First-principles data

When tantalum pentoxide (Ta₂O₅) [Cmmm, no. 65] (uniaxially strained by -0.8% along [100]) is calculated with GGA-PBEsol, the reciprocal of the direction-averaged inverse hole effective mass is 2.167 m_0.

We ran r2SCAN meta-GGA on YSc₂N₃ [Cmcm, no. 63] ([010] axis strained by -2.25%, remaining dimensions unchanged) and found that its reciprocal of the direction-averaged inverse hole effective mass is 0.359 m_0, its ΔE vs. the undeformed cell is 5.013 meV/atom and its uniaxial normal stress (compression negative) is -4.917 GPa.

We ran r2SCAN meta-GGA on YLuSi₂O₇ [C2, no. 5] ([001] axis strained by +1.6%, remaining dimensions unchanged) (remark: doubtful) and found that its reciprocal of the direction-averaged inverse hole effective mass is 2.758 m_0.

When Rb₂BaZnF₆ [P4/mmm, no. 123] is calculated with DFT-LDA (remark: doubtful), the reciprocal of the direction-averaged inverse hole effective mass is 0.821 m_0.

When ordered Ge₀.₇₅Si₀.₂₅O₂ [C2/m, no. 12] (uniaxially strained by +2% along [001]) is calculated with GGA-PBE, the reciprocal of the direction-averaged inverse hole effective mass is 1.429 m_0, the ΔE vs. the undeformed cell is 2.166 meV/atom and the uniaxial normal stress (compression negative) is 4.029 GPa.

We ran GGA-PBE on LaSnAlTiO6 [F-43m] (+2% uniaxial strain along [111], other dimensions held) (remark: doubtful) and found that its reciprocal of the direction-averaged inverse hole effective mass is 1.005 m_0 and its ΔE vs. the undeformed cell is -10.49 meV/atom.

When Zn₃S₂Se [P3m1, no. 156] (6 GPa) is calculated with PBE+D3, the reciprocal of the direction-averaged inverse hole effective mass is 0.331 m_0.

We ran PBE+D3(BJ) on ordered W₀.₅Mo₀.₅Se₂ [P-6m2, no. 187] (+1.2% biaxial strain parallel to (0001)) and found that its reciprocal of the direction-averaged inverse hole effective mass is 0.812 m_0, its ΔE vs. the undeformed cell is 3.777 meV/atom and its average in-plane stress (tensile positive) is 2.603 GPa.